Computed values

| Compound | Space group | System | Method | Calculated smallest valence-to-conduction band gap at the same k-point [eV] |
|---|---|---|---|---|
| PbMg2S3 | P-3m1, no. 164 | +2% (0001) biaxial strain, out-of-plane dimension fixed | rMGGAC | 2.574 |
| Al3InAs2SbP | Pm, no. 6 | keeping the InGa3As2SbP lattice | HISS | 1.621 |
| Zn4MgSe2Te3 | I-4m2, no. 119 | under uniaxial strain of +1.2% in the [001] direction | HISS+SOC | 2.101 |
| AlIn2Y2N5 | R-3m, no. 166 | [0001]–[11-20] shear strain: +4.5% | HISS | 3.318 |